Crystal  Symmetry  System  Method  Result
tetragonal GeSiTi2Zr2  P4mm  -  vdW-DF-cx  density of states within about 0.4 eV of the Fermi level 0.836 states/eV per atom
orthorhombic intermetallic Ca6Zn5Ga  Cmmm  -  r2SCAN+SOC  density of states within about 0.4 eV of the Fermi level 0.572 states/eV per atom
SrMg2Ag9  C2/m  In substituting for Ag (site 1 of 3), 1 in 27  SG4  density of states within about 0.4 eV of the Fermi level 0.362 states/eV per atom
trigonal intermetallic ScAgGa  P31m  Au incorporated on the Ag sublattice (next to 3 Ga and 6 Sc), 1 in 9  BEEF-vdW  density of states within about 0.4 eV of the Fermi level 0.610 states/eV per atom
Heusler AlCu2Ti  -  Cd incorporated on the Al sublattice, 1 in 8  r2SCAN+SOC  density of states within about 0.4 eV of the Fermi level 0.400 states/eV per atom
tetragonal Pd7AlGe2 (palladium aluminum germanide)  I4/mmm  Cu incorporated on the Ge sublattice, 1 in 6  r2SCAN  density of states within about 0.4 eV of the Fermi level 0.260 states/eV per atom
orthorhombic intermetallic Rh3Cu4Ni  Cmmm  -  PBEsol  density of states within about 0.4 eV of the Fermi level 1.423 states/eV per atom; spin polarisation near the Fermi level -13.98 %; largest spin moment on one atom 0.353 μB; energy of mixing from Rh3Ni5 and Rh3Cu5 in the Cmmm structure 38.72 meV/atom
trigonal ordered Zr0.25Ti0.75V2  P3m1  Mg incorporated on the Ti sublattice (next to 1 Ti, 12 V and 3 Zr), 1 in 9  r2SCAN+SOC  density of states within about 0.4 eV of the Fermi level 1.496 states/eV per atom
AgNiPtO4  Imma  neutral O vacancy (next to 1 Ag, 1 Ni and 2 Pt), 28-atom cell  r2SCAN  density of states within about 0.4 eV of the Fermi level 0.237 states/eV per atom; spin polarisation near the Fermi level 57.19 %; net spin moment of the cell 4 μB; largest spin moment on one atom 1.159 μB
tetragonal RhCoP (rhodium cobalt phosphide)  P4/nmm  neutral vacant Co site, 24-atom cell  PBEsol  density of states within about 0.4 eV of the Fermi level 0.816 states/eV per atom
monoclinic Zr2WMoC4 (zirconium tungsten molybdenum carbide)  P2/m  neutral Zr-on-W antisite defect, 32-atom cell  SOGGA  density of states within about 0.4 eV of the Fermi level 0.331 states/eV per atom
cubic intermetallic Mg2AuAg  Fm-3m  Ca incorporated on the Mg sublattice, 1 in 16  HSE06  density of states within about 0.4 eV of the Fermi level 0.248 states/eV per atom
orthorhombic W2C (tungsten carbide)  Pbcn  Cr incorporated on the W sublattice, 1 in 16  PBEsol  density of states within about 0.4 eV of the Fermi level 0.516 states/eV per atom
Zr4Co7Ge6  Im-3m  Sn substituting for Ge, 1 in 12  PBEsol  density of states within about 0.4 eV of the Fermi level 0.574 states/eV per atom
monoclinic Nb4VSi3 (niobium vanadium silicide)  C2/c  neutral vacant Si site (next to 8 Nb and 2 Si), 32-atom cell  PBEsol  density of states within about 0.4 eV of the Fermi level 0.645 states/eV per atom
Sr3ScIn12  P4/mmm  Cd substituting for In (site 3 of 5), 1 in 24  r2SCAN  density of states within about 0.4 eV of the Fermi level 0.450 states/eV per atom